We ran r2SCAN+rVV10 on Ca3MoO6 [R-3] and found that its electron effective mass m* is 2.40 m_e.
We ran HSE06 with spin-orbit coupling where it matters, over all directions on GaTaO4 [I4_1md] and found that its electron effective mass m* is 0.94 m_e.
We ran r2SCAN, without spin-orbit coupling, over all directions on ZnBe4S5 [P21] and found that its electron effective mass m* is 0.50 m_e.
When SbO(AsO4) [P2_1/c] is calculated with r2SCAN+rVV10, the electron effective mass m* is 0.37 m_e.
When In2Mo3O12 [R-3c] is calculated with r2SCAN+rVV10, the electron effective mass m* is 7.87 m_e.
We ran r2SCAN+rVV10, without spin-orbit coupling, over all directions on SrMgS2 [R-3m] and found that its electron effective mass m* is 0.44 m_e.
When Sr15SnW8O40 [P1] (carriers: both) is calculated with HSE06 with spin-orbit coupling where it matters, over all directions, the electron effective mass m* is 2.83 m_e.
We ran r2SCAN, over all directions on BaSr2As2S6 [Cc] and found that its electron effective mass m* is 2.22 m_e.
We ran r2SCAN, without spin-orbit coupling, over all directions on TlSrHfSbO6 [F-43m] and found that its electron effective mass m* is 0.44 m_e.
We ran r2SCAN, without spin-orbit coupling, over all directions on Mg2ZnO3 [I4/mmm] and found that its electron effective mass m* is 0.33 m_e.
We ran HSE06 with spin-orbit coupling where it matters, over all directions on ZnSO4 [I-4] and found that its electron effective mass m* is 0.59 m_e.
We ran HSE06 with spin-orbit coupling where it matters, over all directions on Bi2CdO4 [I4/mmm] and found that its electron effective mass m* is 0.32 m_e.